## Ga2Cu9Y (I41/amd)
DFT (r2SCAN) results
ρ: 8.15 g/cm^3
decomposition energy ΔEd (compound minus competing phases): 35 meV/atom
E_coh: 3.91 eV per atom
N(EF): 0.45 per eV per atom

## Zr7PtO16 (P1)
DFT (r2SCAN) results
ρ: 6.41 g/cm^3
decomposition energy ΔEd (compound minus competing phases): 42 meV/atom
E_coh: 7.10 eV per atom

## Pd23CuSb12Te12 (R3)
DFT (r2SCAN) results
enthalpy of formation: -0.38 eV per atom

## Ni5Ta (Cmmm), (151) surface, no spin
r2SCAN+rVV10 results
electron work function: 4.81 eV